Relaxed structures from a DFT study of these cases:
- bis(cyclopentadienyl)cobalt adsorbed on a full inhibitor layer of aniline (bound by aniline → C6H6N* + ½ H2; 1.9 per nm²) on bare Ru(0001)
- the reaction CoCp2 → C10H9Co* + H* (by C-H scission; CoCp2 = bis(cyclopentadienyl)cobalt) at a full inhibitor layer of aniline (bound by aniline → C6H6N* + ½ H2; 1.9 per nm²) on bare Ru(0001)
- the reaction [C6H6N]* + CoCp2 → C5H5* + [C6H6N]Co(C5H5)* (CoCp2 = bis(cyclopentadienyl)cobalt) at a full inhibitor layer of aniline (bound by aniline → C6H6N* + ½ H2; 1.9 per nm²) on bare Ru(0001)
- bis(cyclopentadienyl)cobalt adsorbed on a full inhibitor layer of aniline (bound by aniline → C6H6N* + ½ H2; 1.9 per nm²), less one molecule per cell, on bare Ru(0001)
- the reaction CoCp2 → C10H9Co* + H* (by C-H scission; CoCp2 = bis(cyclopentadienyl)cobalt) at a full inhibitor layer of aniline (bound by aniline → C6H6N* + ½ H2; 1.9 per nm²), less one molecule per cell, on bare Ru(0001)

They can include metastable forms and reference structures, such as a clean host or a free molecule. Learned potentials proposed many of the starting structures, and made any amorphous part.

A slab (C28CoH28N3Ru100, net moment 0.9 μB), relaxed in r2SCAN+rVV10 with the first 50 atoms held:
160
Lattice="13.485 0 0 -6.7425 11.6784 0 0 0 27.5" pbc="T T F"
Ru 0 1.557 6
Ru 2.697 1.557 6
Ru 5.394 1.557 6
Ru 8.091 1.557 6
Ru 10.788 1.557 6
Ru -1.349 3.893 6
Ru 1.348 3.893 6
Ru 4.045 3.893 6
Ru 6.742 3.893 6
Ru 9.439 3.893 6
Ru -2.697 6.229 6
Ru 0 6.229 6
Ru 2.697 6.229 6
Ru 5.394 6.229 6
Ru 8.091 6.229 6
Ru -4.046 8.564 6
Ru -1.349 8.564 6
Ru 1.348 8.564 6
Ru 4.045 8.564 6
Ru 6.742 8.564 6
Ru -5.394 10.9 6
Ru -2.697 10.9 6
Ru 0 10.9 6
Ru 2.697 10.9 6
Ru 5.394 10.9 6
Ru 1.348 0.779 8.126
Ru 4.045 0.779 8.126
Ru 6.742 0.779 8.126
Ru 9.439 0.779 8.126
Ru 12.136 0.779 8.126
Ru 0 3.114 8.126
Ru 2.697 3.114 8.126
Ru 5.394 3.114 8.126
Ru 8.091 3.114 8.126
Ru 10.788 3.114 8.126
Ru -1.349 5.45 8.126
Ru 1.348 5.45 8.126
Ru 4.045 5.45 8.126
Ru 6.742 5.45 8.126
Ru 9.439 5.45 8.126
Ru -2.697 7.786 8.126
Ru 0 7.786 8.126
Ru 2.697 7.786 8.126
Ru 5.394 7.786 8.126
Ru 8.091 7.786 8.126
Ru -4.046 10.121 8.126
Ru -1.349 10.121 8.126
Ru 1.348 10.121 8.126
Ru 4.045 10.121 8.126
Ru 6.742 10.121 8.126
Ru 2.683 1.56 10.244
Ru -1.348 3.895 10.231
Ru 1.343 3.902 10.243
Ru 4.052 3.892 10.241
Ru 6.744 3.881 10.241
Ru 9.44 3.899 10.239
Ru 5.398 6.224 10.221
Ru -1.347 8.559 10.229
Ru 4.046 8.572 10.243
Ru 6.749 8.558 10.247
Ru -2.699 10.904 10.225
Ru 0 1.549 10.26
Ru 8.109 1.548 10.27
Ru 5.401 1.556 10.258
Ru 10.792 1.551 10.265
Ru -2.703 6.231 10.261
Ru 0 6.218 10.265
Ru 2.693 6.234 10.254
Ru 8.085 6.23 10.268
Ru -4.049 8.562 10.262
Ru 1.341 8.563 10.252
Ru -5.391 10.906 10.253
Ru -0.002 10.913 10.261
Ru 2.705 10.909 10.259
Ru 5.399 10.898 10.255
Ru 12.179 0.735 12.295
Ru 1.369 0.755 12.337
Ru 4.023 0.831 12.295
Ru 0.033 3.09 12.335
Ru 2.701 3.132 12.261
Ru 5.413 3.132 12.288
Ru 8.118 3.098 12.269
Ru 10.788 3.123 12.318
Ru 4.048 5.448 12.317
Ru 6.787 5.377 12.347
Ru -1.367 5.508 12.35
Ru 9.454 5.453 12.286
Ru -2.694 7.796 12.279
Ru 0.018 7.814 12.272
Ru 2.669 7.792 12.267
Ru 5.406 7.791 12.296
Ru -4.063 10.094 12.349
Ru -1.349 10.093 12.298
Ru 1.344 10.103 12.318
Ru 4.052 10.118 12.346
Ru 6.726 10.148 12.28
Ru 6.73 0.835 12.358
Ru 9.459 0.762 12.382
Ru 1.376 5.483 12.354
Ru 8.101 7.773 12.352
H 1.443 10.314 14.221
C 2.449 10.857 14.169
C 2.615 0.192 14.421
C -1.081 2.704 14.412
C 11.123 3.367 14.441
C 5.695 4.634 14.375
C -2.372 4.805 14.424
C 4.34 6.683 14.429
C 6.829 6.85 14.437
C 5.532 7.501 14.419
C -3.057 9.625 14.428
C -1.711 10.188 14.413
C -1.622 11.627 14.375
N 6.311 0.661 14.542
C 3.938 0.787 14.471
H 4.06 1.894 14.539
C 0.146 3.431 14.459
C 0.114 4.883 14.456
C 4.401 5.263 14.459
C 6.9 5.409 14.487
N 1.296 5.545 14.511
C -1.164 5.564 14.497
N 7.942 7.638 14.49
C 3.616 10.073 14.549
C -4.225 10.434 14.512
C 9.363 0.498 14.742
H 12.434 1.655 14.69
H 5.764 3.576 14.652
H 10.185 5.302 14.71
H 1.123 6.531 14.712
H -3.154 8.588 14.745
H 3.512 9.015 14.729
H 1.778 0.781 14.799
H 3.546 4.717 14.84
H 3.402 7.128 14.75
H 8.74 7.061 14.756
H 7.04 0.049 14.898
H 8.587 1.238 14.877
H 10.282 2.865 14.898
H 1.037 2.977 14.884
H 7.805 4.944 14.869
H -1.182 6.583 14.874
H 5.508 8.478 14.884
H -5.144 9.973 14.855
H -0.932 9.661 14.96
C 4.418 10.903 15.404
C 10.556 0.45 15.534
H 5.335 10.592 15.889
Co 5.263 1.423 15.976
H 10.917 1.262 16.148
H 7.004 3.373 17.023
H 4.361 3.875 17.106
C 6.229 2.67 17.291
C 4.839 2.936 17.341
H 7.381 0.782 17.685
C 6.428 1.29 17.651
C 4.178 1.72 17.703
H 3.109 1.587 17.786
C 5.162 0.717 17.937
H -1.77 11.371 18.217

A slab (C28CoH28N3Ru100, net moment 0.8 μB), relaxed in r2SCAN+rVV10 with the first 50 atoms held:
160
Lattice="13.485 0 0 -6.7425 11.6784 0 0 0 27.5" pbc="T T F"
Ru 0 1.557 6
Ru 2.697 1.557 6
Ru 5.394 1.557 6
Ru 8.091 1.557 6
Ru 10.788 1.557 6
Ru -1.349 3.893 6
Ru 1.348 3.893 6
Ru 4.045 3.893 6
Ru 6.742 3.893 6
Ru 9.439 3.893 6
Ru -2.697 6.229 6
Ru 0 6.229 6
Ru 2.697 6.229 6
Ru 5.394 6.229 6
Ru 8.091 6.229 6
Ru -4.046 8.564 6
Ru -1.349 8.564 6
Ru 1.348 8.564 6
Ru 4.045 8.564 6
Ru 6.742 8.564 6
Ru -5.394 10.9 6
Ru -2.697 10.9 6
Ru 0 10.9 6
Ru 2.697 10.9 6
Ru 5.394 10.9 6
Ru 1.348 0.779 8.126
Ru 4.045 0.779 8.126
Ru 6.742 0.779 8.126
Ru 9.439 0.779 8.126
Ru 12.136 0.779 8.126
Ru 0 3.114 8.126
Ru 2.697 3.114 8.126
Ru 5.394 3.114 8.126
Ru 8.091 3.114 8.126
Ru 10.788 3.114 8.126
Ru -1.349 5.45 8.126
Ru 1.348 5.45 8.126
Ru 4.045 5.45 8.126
Ru 6.742 5.45 8.126
Ru 9.439 5.45 8.126
Ru -2.697 7.786 8.126
Ru 0 7.786 8.126
Ru 2.697 7.786 8.126
Ru 5.394 7.786 8.126
Ru 8.091 7.786 8.126
Ru -4.046 10.121 8.126
Ru -1.349 10.121 8.126
Ru 1.348 10.121 8.126
Ru 4.045 10.121 8.126
Ru 6.742 10.121 8.126
Ru 2.673 1.559 10.238
Ru 5.41 1.56 10.249
Ru 10.796 1.559 10.249
Ru -1.351 3.896 10.238
Ru 1.342 3.904 10.246
Ru 4.052 3.894 10.239
Ru 6.743 3.883 10.237
Ru 9.442 3.897 10.232
Ru 5.399 6.224 10.228
Ru -1.344 8.563 10.229
Ru 1.343 8.567 10.249
Ru 4.043 8.557 10.24
Ru 6.747 8.556 10.245
Ru -5.395 10.906 10.247
Ru -2.698 10.898 10.227
Ru 2.694 10.91 10.249
Ru 8.107 1.546 10.266
Ru 0.004 1.551 10.259
Ru -2.7 6.226 10.26
Ru -0.003 6.215 10.269
Ru 2.693 6.232 10.262
Ru 8.086 6.229 10.265
Ru -4.05 8.556 10.254
Ru 0.007 10.907 10.267
Ru 5.39 10.905 10.261
Ru 4.036 0.83 12.261
Ru 12.18 0.758 12.287
Ru 2.699 3.128 12.258
Ru 5.417 3.143 12.275
Ru 8.134 3.095 12.263
Ru 10.791 3.129 12.339
Ru 6.794 5.369 12.348
Ru 4.048 5.46 12.345
Ru 9.458 5.453 12.282
Ru -2.694 7.79 12.269
Ru -0.015 7.827 12.271
Ru 2.678 7.795 12.276
Ru 5.41 7.776 12.297
Ru 8.093 7.769 12.348
Ru -4.053 10.074 12.329
Ru -1.38 10.101 12.32
Ru 1.342 10.139 12.341
Ru 4.061 10.1 12.323
Ru 6.733 10.15 12.277
Ru 1.398 0.738 12.377
Ru 6.714 0.839 12.351
Ru 9.458 0.773 12.411
Ru 0.032 3.086 12.358
Ru -1.359 5.501 12.352
Ru 1.374 5.504 12.354
C 4.843 0.123 14.347
C 2.292 0.406 14.424
C 3.654 0.971 14.446
C 5.81 4.504 14.384
C 6.797 6.801 14.432
C 5.461 7.372 14.414
C 2.944 9.649 14.386
C -3.335 9.812 14.446
C -1.975 10.352 14.393
C 1.748 10.479 14.436
C 8.979 0.198 14.52
C 10.397 0.175 14.497
N 6.053 0.805 14.535
H 3.793 2.074 14.474
C -0.926 2.701 14.45
C 11.235 3.297 14.465
C 0.255 3.493 14.475
C -2.33 4.73 14.456
C 0.148 4.94 14.462
C 4.479 5.057 14.473
C 6.955 5.368 14.487
C -1.163 5.551 14.506
N 1.298 5.654 14.508
C 4.324 6.463 14.455
N 7.871 7.649 14.476
C 4.118 10.475 14.451
C -4.497 10.626 14.479
H 5.955 3.458 14.674
H 10.206 5.184 14.738
H 1.075 6.637 14.682
H 2.928 8.614 14.698
H -0.812 1.668 14.764
H 3.377 6.824 14.83
H 8.692 7.118 14.766
H -3.445 8.789 14.792
H -5.415 10.148 14.806
H 6.734 0.147 14.898
H 10.999 0.96 14.912
H 1.183 3.09 14.869
H 3.665 4.452 14.858
H 7.895 4.965 14.853
H -1.236 6.571 14.872
H 5.368 8.312 14.944
H 5.068 10.18 14.875
H 1.552 0.925 15.038
H 8.429 1.016 14.965
H 10.422 2.768 14.952
H -1.239 9.865 15.035
H 0.897 10.126 15.015
Co 4.958 1.459 15.99
H 4.425 3.967 17.232
H 6.923 2.97 17.312
C 4.695 2.942 17.433
C 6.01 2.413 17.465
H 2.715 1.924 17.623
C 3.793 1.858 17.638
C 5.919 1.003 17.749
H 6.754 0.323 17.834
C 4.552 0.668 17.871
H -2.595 11.361 18.047

A slab (C18H18N3Ru100), relaxed in r2SCAN+rVV10 with the first 50 atoms held:
139
Lattice="13.485 0 0 -6.7425 11.6784 0 0 0 22.5" pbc="T T F"
Ru 0 1.557 6
Ru 2.697 1.557 6
Ru 5.394 1.557 6
Ru 8.091 1.557 6
Ru 10.788 1.557 6
Ru -1.349 3.893 6
Ru 1.348 3.893 6
Ru 4.045 3.893 6
Ru 6.742 3.893 6
Ru 9.439 3.893 6
Ru -2.697 6.229 6
Ru 0 6.229 6
Ru 2.697 6.229 6
Ru 5.394 6.229 6
Ru 8.091 6.229 6
Ru -4.046 8.564 6
Ru -1.349 8.564 6
Ru 1.348 8.564 6
Ru 4.045 8.564 6
Ru 6.742 8.564 6
Ru -5.394 10.9 6
Ru -2.697 10.9 6
Ru 0 10.9 6
Ru 2.697 10.9 6
Ru 5.394 10.9 6
Ru 1.348 0.779 8.126
Ru 4.045 0.779 8.126
Ru 6.742 0.779 8.126
Ru 9.439 0.779 8.126
Ru 12.136 0.779 8.126
Ru 0 3.114 8.126
Ru 2.697 3.114 8.126
Ru 5.394 3.114 8.126
Ru 8.091 3.114 8.126
Ru 10.788 3.114 8.126
Ru -1.349 5.45 8.126
Ru 1.348 5.45 8.126
Ru 4.045 5.45 8.126
Ru 6.742 5.45 8.126
Ru 9.439 5.45 8.126
Ru -2.697 7.786 8.126
Ru 0 7.786 8.126
Ru 2.697 7.786 8.126
Ru 5.394 7.786 8.126
Ru 8.091 7.786 8.126
Ru -4.046 10.121 8.126
Ru -1.349 10.121 8.126
Ru 1.348 10.121 8.126
Ru 4.045 10.121 8.126
Ru 6.742 10.121 8.126
Ru 2.69 1.562 10.238
Ru 8.097 1.553 10.249
Ru -1.35 3.892 10.225
Ru 1.347 3.901 10.25
Ru 6.744 3.882 10.247
Ru 5.398 6.228 10.225
Ru -1.344 8.557 10.242
Ru 4.04 8.565 10.246
Ru 6.746 8.562 10.249
Ru -2.693 10.901 10.227
Ru 5.399 1.547 10.262
Ru -0.005 1.554 10.254
Ru 10.798 1.556 10.256
Ru 4.053 3.893 10.25
Ru 9.44 3.898 10.251
Ru -2.706 6.231 10.26
Ru 0.006 6.218 10.268
Ru 2.698 6.231 10.263
Ru 8.083 6.232 10.275
Ru -4.043 8.565 10.264
Ru 1.35 8.565 10.258
Ru -5.389 10.903 10.255
Ru -0.002 10.906 10.263
Ru 2.701 10.909 10.258
Ru 5.398 10.9 10.258
Ru 12.15 0.721 12.313
Ru 1.343 0.777 12.291
Ru 4.029 0.83 12.325
Ru 9.449 0.753 12.291
Ru 0.035 3.083 12.317
Ru 2.703 3.118 12.268
Ru 5.409 3.112 12.292
Ru 8.112 3.088 12.272
Ru 10.772 3.101 12.342
Ru 4.051 5.438 12.32
Ru 6.778 5.399 12.341
Ru -1.36 5.491 12.331
Ru 9.447 5.454 12.296
Ru -2.677 7.785 12.29
Ru 0.038 7.802 12.281
Ru 2.665 7.836 12.304
Ru 5.39 7.821 12.313
Ru -4.045 10.131 12.316
Ru -1.312 10.081 12.348
Ru 1.399 10.105 12.293
Ru 4.038 10.158 12.298
Ru 6.722 10.156 12.285
Ru 6.778 0.799 12.36
Ru 1.365 5.463 12.361
Ru 8.109 7.79 12.353
C 2.96 0.034 14.414
C 5.456 0.054 14.448
C -1.194 2.523 14.424
C -2.488 4.61 14.449
C 0.004 4.709 14.444
C 5.558 4.802 14.434
C 4.308 6.918 14.415
C 6.799 6.964 14.444
C 5.532 7.672 14.445
C -2.558 9.587 14.446
C 4.193 0.77 14.455
N 6.606 0.785 14.494
C 11.018 3.179 14.494
C 0.038 3.258 14.451
C -1.278 5.385 14.482
N 1.188 5.381 14.497
C 4.298 5.487 14.472
C 6.799 5.515 14.492
N 7.949 7.695 14.49
C -3.812 10.282 14.469
C -1.303 10.28 14.497
H 2.045 0.562 14.69
H 12.325 1.466 14.694
H 5.581 3.743 14.704
H 10.071 5.109 14.738
H 3.391 7.441 14.692
H -2.568 8.531 14.723
H 7.391 0.195 14.772
H 3.411 4.992 14.849
H 1.018 6.355 14.751
H 8.724 7.091 14.763
H -4.688 9.763 14.844
H 4.203 1.768 14.881
H 10.171 2.645 14.908
H 0.928 2.802 14.872
H 7.674 5.015 14.896
H -1.303 6.388 14.9
H 5.533 8.671 14.866
H -0.428 9.778 14.898

A slab (C22CoH22N2Ru100, net moment 1.4 μB), relaxed in r2SCAN+rVV10 with the first 50 atoms held:
147
Lattice="13.485 0 0 -6.7425 11.6784 0 0 0 25" pbc="T T F"
Ru 0 1.557 6
Ru 2.697 1.557 6
Ru 5.394 1.557 6
Ru 8.091 1.557 6
Ru 10.788 1.557 6
Ru -1.349 3.893 6
Ru 1.348 3.893 6
Ru 4.045 3.893 6
Ru 6.742 3.893 6
Ru 9.439 3.893 6
Ru -2.697 6.229 6
Ru 0 6.229 6
Ru 2.697 6.229 6
Ru 5.394 6.229 6
Ru 8.091 6.229 6
Ru -4.046 8.564 6
Ru -1.349 8.564 6
Ru 1.348 8.564 6
Ru 4.045 8.564 6
Ru 6.742 8.564 6
Ru -5.394 10.9 6
Ru -2.697 10.9 6
Ru 0 10.9 6
Ru 2.697 10.9 6
Ru 5.394 10.9 6
Ru 1.348 0.779 8.126
Ru 4.045 0.779 8.126
Ru 6.742 0.779 8.126
Ru 9.439 0.779 8.126
Ru 12.136 0.779 8.126
Ru 0 3.114 8.126
Ru 2.697 3.114 8.126
Ru 5.394 3.114 8.126
Ru 8.091 3.114 8.126
Ru 10.788 3.114 8.126
Ru -1.349 5.45 8.126
Ru 1.348 5.45 8.126
Ru 4.045 5.45 8.126
Ru 6.742 5.45 8.126
Ru 9.439 5.45 8.126
Ru -2.697 7.786 8.126
Ru 0 7.786 8.126
Ru 2.697 7.786 8.126
Ru 5.394 7.786 8.126
Ru 8.091 7.786 8.126
Ru -4.046 10.121 8.126
Ru -1.349 10.121 8.126
Ru 1.348 10.121 8.126
Ru 4.045 10.121 8.126
Ru 6.742 10.121 8.126
Ru 2.691 1.563 10.249
Ru 10.795 1.555 10.241
Ru -1.34 3.895 10.245
Ru 4.052 3.892 10.246
Ru 5.39 6.229 10.225
Ru -1.348 8.556 10.249
Ru -5.391 10.904 10.247
Ru -2.697 10.901 10.227
Ru 8.094 1.549 10.26
Ru -0.001 1.561 10.259
Ru 5.394 1.551 10.263
Ru 1.354 3.9 10.251
Ru 6.743 3.885 10.256
Ru 9.446 3.895 10.252
Ru -2.694 6.232 10.255
Ru 0.008 6.228 10.259
Ru 2.7 6.234 10.251
Ru 8.087 6.236 10.265
Ru -4.042 8.562 10.264
Ru 1.351 8.566 10.256
Ru 4.042 8.564 10.252
Ru 6.747 8.56 10.253
Ru -0.002 10.905 10.257
Ru 2.699 10.911 10.256
Ru 5.399 10.909 10.252
Ru 1.337 0.806 12.304
Ru 4.028 0.827 12.324
Ru 12.155 0.759 12.346
Ru 0.062 3.141 12.295
Ru 2.657 3.136 12.282
Ru 5.406 3.114 12.296
Ru 8.097 3.115 12.269
Ru 10.8 3.143 12.315
Ru 1.321 5.443 12.299
Ru 4.028 5.436 12.341
Ru 6.774 5.411 12.328
Ru -1.331 5.484 12.3
Ru 9.48 5.455 12.281
Ru -2.666 7.728 12.308
Ru 0.034 7.753 12.296
Ru 2.654 7.821 12.313
Ru 5.39 7.82 12.317
Ru -4.054 10.128 12.323
Ru -1.319 10.084 12.324
Ru 1.383 10.082 12.283
Ru 4.038 10.111 12.274
Ru 6.735 10.144 12.279
Ru 6.757 0.789 12.352
Ru 9.461 0.773 12.364
Ru 8.11 7.79 12.36
C 5.434 0.001 14.445
C 2.942 0.052 14.419
C 5.504 4.808 14.432
C 4.287 6.945 14.435
C 6.783 6.952 14.443
C -2.637 9.569 14.434
N 6.611 0.691 14.498
C 4.193 0.752 14.459
C 9.538 1.847 14.55
C 10.599 2.86 14.545
C 4.257 5.515 14.495
C 6.761 5.503 14.479
C 5.524 7.677 14.45
N 7.942 7.667 14.495
C -1.363 10.229 14.475
C -3.867 10.299 14.475
C 10.165 0.534 14.584
C 11.627 0.724 14.58
C 11.874 2.157 14.569
H 7.359 0.039 14.741
H 2.044 0.613 14.687
H 5.511 3.75 14.704
H 8.713 7.047 14.748
H 3.378 7.48 14.712
H -2.664 8.51 14.701
H 8.496 2.039 14.78
H -0.653 2.627 14.753
H 10.47 3.892 14.842
H 4.229 1.754 14.873
H 3.383 5.019 14.902
H 7.633 4.991 14.88
H 5.545 8.675 14.877
H -0.506 9.696 14.877
H -4.753 9.8 14.852
H 2.943 11.294 14.888
H 5.592 11.666 14.93
Co 10.745 1.67 16.293
H 9.326 3.527 17.949
C 10.741 0.493 18.037
H 8.553 0.953 17.97
C 9.572 1.307 17.999
C 11.874 1.356 18.038
C 9.981 2.669 17.984
C 11.405 2.7 18.003
H -1.463 3.586 17.985
H -0.577 1.046 18.051
H 4.022 11.092 18.055

A slab (C22CoH22N2Ru100, net moment 0.2 μB), relaxed in r2SCAN+rVV10 with the first 50 atoms held:
147
Lattice="13.485 0 0 -6.7425 11.6784 0 0 0 25" pbc="T T F"
Ru 0 1.557 6
Ru 2.697 1.557 6
Ru 5.394 1.557 6
Ru 8.091 1.557 6
Ru 10.788 1.557 6
Ru -1.349 3.893 6
Ru 1.348 3.893 6
Ru 4.045 3.893 6
Ru 6.742 3.893 6
Ru 9.439 3.893 6
Ru -2.697 6.229 6
Ru 0 6.229 6
Ru 2.697 6.229 6
Ru 5.394 6.229 6
Ru 8.091 6.229 6
Ru -4.046 8.564 6
Ru -1.349 8.564 6
Ru 1.348 8.564 6
Ru 4.045 8.564 6
Ru 6.742 8.564 6
Ru -5.394 10.9 6
Ru -2.697 10.9 6
Ru 0 10.9 6
Ru 2.697 10.9 6
Ru 5.394 10.9 6
Ru 1.348 0.779 8.126
Ru 4.045 0.779 8.126
Ru 6.742 0.779 8.126
Ru 9.439 0.779 8.126
Ru 12.136 0.779 8.126
Ru 0 3.114 8.126
Ru 2.697 3.114 8.126
Ru 5.394 3.114 8.126
Ru 8.091 3.114 8.126
Ru 10.788 3.114 8.126
Ru -1.349 5.45 8.126
Ru 1.348 5.45 8.126
Ru 4.045 5.45 8.126
Ru 6.742 5.45 8.126
Ru 9.439 5.45 8.126
Ru -2.697 7.786 8.126
Ru 0 7.786 8.126
Ru 2.697 7.786 8.126
Ru 5.394 7.786 8.126
Ru 8.091 7.786 8.126
Ru -4.046 10.121 8.126
Ru -1.349 10.121 8.126
Ru 1.348 10.121 8.126
Ru 4.045 10.121 8.126
Ru 6.742 10.121 8.126
Ru 2.69 1.561 10.241
Ru 8.097 1.554 10.248
Ru -1.351 3.888 10.245
Ru 1.356 3.894 10.248
Ru 4.052 3.888 10.248
Ru 6.742 3.881 10.247
Ru 9.431 3.9 10.224
Ru 5.39 6.228 10.225
Ru -1.346 8.556 10.247
Ru 4.041 8.566 10.243
Ru -2.692 10.899 10.228
Ru 5.397 1.548 10.261
Ru -0.004 1.562 10.265
Ru 10.792 1.564 10.25
Ru -2.695 6.226 10.256
Ru 0.01 6.222 10.256
Ru 2.7 6.231 10.253
Ru 8.088 6.236 10.268
Ru -4.042 8.562 10.262
Ru 1.349 8.565 10.254
Ru 6.748 8.56 10.253
Ru -5.391 10.901 10.25
Ru -0.003 10.901 10.261
Ru 2.704 10.904 10.25
Ru 5.403 10.898 10.254
Ru 9.433 0.742 12.284
Ru 12.154 0.744 12.329
Ru 1.348 0.793 12.294
Ru 4.031 0.826 12.324
Ru 0.041 3.122 12.333
Ru 2.672 3.133 12.278
Ru 5.413 3.111 12.291
Ru 8.125 3.094 12.293
Ru 1.339 5.45 12.29
Ru 4.029 5.431 12.341
Ru 6.767 5.414 12.322
Ru 9.488 5.441 12.306
Ru -1.333 5.498 12.294
Ru -2.663 7.725 12.302
Ru 0.033 7.741 12.297
Ru 2.655 7.819 12.311
Ru 5.385 7.826 12.32
Ru -4.047 10.128 12.318
Ru -1.316 10.079 12.333
Ru 1.403 10.106 12.289
Ru 4.038 10.143 12.285
Ru 6.732 10.141 12.286
Ru 6.782 0.797 12.355
Ru 10.836 3.088 12.424
Ru 8.116 7.783 12.357
H 9.477 3.874 13.38
C 11.948 2.447 14.039
C 2.968 0.046 14.414
C 5.465 0.029 14.45
C 5.458 4.856 14.445
C 4.285 7.017 14.427
C 6.777 6.974 14.445
C -2.581 9.58 14.441
N 6.625 0.743 14.503
C 4.211 0.761 14.457
C 6.726 5.527 14.477
C 4.226 5.585 14.494
C 5.534 7.723 14.455
N 7.95 7.666 14.495
C -3.824 10.291 14.469
C -1.316 10.255 14.486
H 11.075 0.427 14.646
H 7.401 0.125 14.743
H 2.061 0.594 14.681
H 5.449 3.799 14.717
H -0.302 4.247 14.686
H 8.709 7.025 14.735
H 3.384 7.572 14.694
H -2.597 8.52 14.703
C 11.856 1.166 14.779
C -0.513 3.19 14.801
H -4.704 9.782 14.845
H 4.235 1.765 14.866
H 7.588 4.997 14.867
H 3.338 5.109 14.894
H 5.573 8.73 14.857
H -0.448 9.732 14.876
H 8.777 2.633 15.495
H 10.106 4.971 15.514
C 12.801 1.142 15.851
C -0.002 2.386 15.868
Co 11.496 2.661 16.107
C 9.475 2.961 16.255
C 10.168 4.204 16.274
H 12.94 0.33 16.551
H 0.748 2.692 16.584
C 9.941 2.183 17.356
C -2.423 4.197 17.386
H 9.633 1.176 17.591
H -1.731 4.983 17.645
C 10.92 2.946 18.056
H 11.486 2.618 18.914

A slab (C22CoH22N2Ru100, net moment 0.2 μB), relaxed in r2SCAN+rVV10 with the first 50 atoms held:
147
Lattice="13.485 0 0 -6.7425 11.6784 0 0 0 25" pbc="T T F"
Ru 0 1.557 6
Ru 2.697 1.557 6
Ru 5.394 1.557 6
Ru 8.091 1.557 6
Ru 10.788 1.557 6
Ru -1.349 3.893 6
Ru 1.348 3.893 6
Ru 4.045 3.893 6
Ru 6.742 3.893 6
Ru 9.439 3.893 6
Ru -2.697 6.229 6
Ru 0 6.229 6
Ru 2.697 6.229 6
Ru 5.394 6.229 6
Ru 8.091 6.229 6
Ru -4.046 8.564 6
Ru -1.349 8.564 6
Ru 1.348 8.564 6
Ru 4.045 8.564 6
Ru 6.742 8.564 6
Ru -5.394 10.9 6
Ru -2.697 10.9 6
Ru 0 10.9 6
Ru 2.697 10.9 6
Ru 5.394 10.9 6
Ru 1.348 0.779 8.126
Ru 4.045 0.779 8.126
Ru 6.742 0.779 8.126
Ru 9.439 0.779 8.126
Ru 12.136 0.779 8.126
Ru 0 3.114 8.126
Ru 2.697 3.114 8.126
Ru 5.394 3.114 8.126
Ru 8.091 3.114 8.126
Ru 10.788 3.114 8.126
Ru -1.349 5.45 8.126
Ru 1.348 5.45 8.126
Ru 4.045 5.45 8.126
Ru 6.742 5.45 8.126
Ru 9.439 5.45 8.126
Ru -2.697 7.786 8.126
Ru 0 7.786 8.126
Ru 2.697 7.786 8.126
Ru 5.394 7.786 8.126
Ru 8.091 7.786 8.126
Ru -4.046 10.121 8.126
Ru -1.349 10.121 8.126
Ru 1.348 10.121 8.126
Ru 4.045 10.121 8.126
Ru 6.742 10.121 8.126
Ru 2.69 1.562 10.24
Ru -1.351 3.887 10.246
Ru 1.357 3.894 10.246
Ru 4.053 3.888 10.25
Ru 6.738 3.885 10.24
Ru 9.433 3.896 10.223
Ru 5.391 6.228 10.225
Ru -1.345 8.555 10.247
Ru 4.043 8.567 10.242
Ru -2.693 10.898 10.227
Ru 2.705 10.901 10.244
Ru 5.395 1.549 10.26
Ru -0.006 1.563 10.268
Ru 8.096 1.556 10.258
Ru 10.79 1.564 10.256
Ru -2.697 6.224 10.264
Ru 0.009 6.222 10.255
Ru 2.7 6.231 10.253
Ru 8.088 6.234 10.264
Ru -4.043 8.561 10.262
Ru 1.349 8.566 10.254
Ru 6.749 8.559 10.254
Ru -5.391 10.901 10.25
Ru -0.002 10.901 10.26
Ru 5.402 10.899 10.257
Ru 9.429 0.733 12.302
Ru 12.163 0.736 12.333
Ru 1.347 0.793 12.295
Ru 4.03 0.827 12.322
Ru 0.043 3.12 12.338
Ru 2.673 3.132 12.277
Ru 5.413 3.112 12.29
Ru 8.127 3.108 12.287
Ru 4.032 5.432 12.339
Ru 6.783 5.409 12.325
Ru 9.497 5.428 12.288
Ru -1.35 5.496 12.297
Ru 1.341 5.453 12.288
Ru -2.661 7.732 12.304
Ru 0.036 7.739 12.298
Ru 2.656 7.82 12.31
Ru 5.387 7.824 12.318
Ru -4.047 10.126 12.315
Ru -1.315 10.08 12.331
Ru 1.403 10.108 12.288
Ru 4.041 10.146 12.288
Ru 6.732 10.142 12.286
Ru 6.768 0.791 12.353
Ru 10.845 3.122 12.433
Ru 8.116 7.78 12.359
H 9.436 2.331 13.36
C 12 2.535 14.039
C 2.956 0.04 14.412
C 5.481 4.837 14.439
C 4.298 6.995 14.429
C 6.79 6.961 14.444
C -2.588 9.577 14.44
C 5.452 0.029 14.451
N 6.609 0.747 14.5
C 4.197 0.758 14.456
C 6.747 5.512 14.477
C 4.246 5.562 14.492
C 5.545 7.705 14.453
N 7.96 7.659 14.497
C -3.832 10.286 14.467
C -1.325 10.254 14.484
H 7.39 0.135 14.74
H 2.047 0.586 14.678
H 11.07 0.555 14.67
H 5.475 3.78 14.711
H -0.196 4.31 14.669
H 8.722 7.025 14.741
H 3.396 7.546 14.7
H -2.603 8.517 14.702
C 11.871 1.274 14.799
C -0.432 3.26 14.788
H -4.713 9.774 14.837
H 4.218 1.763 14.864
H 7.609 4.984 14.871
H 3.361 5.082 14.893
H 5.58 8.711 14.858
H -0.455 9.733 14.872
H 10.029 4.935 15.286
H 8.808 2.577 15.693
C -0.665 1.232 15.866
C 0.057 2.452 15.864
Co 11.567 2.804 16.104
C 10.167 4.292 16.147
C 9.539 3.032 16.348
H 12.934 0.424 16.575
H 0.818 2.743 16.574
C -2.359 4.482 17.186
H -1.693 5.325 17.283
C 10.114 2.437 17.511
H 9.875 1.462 17.905
C 11.09 3.336 18.033
H -1.763 3.159 18.889
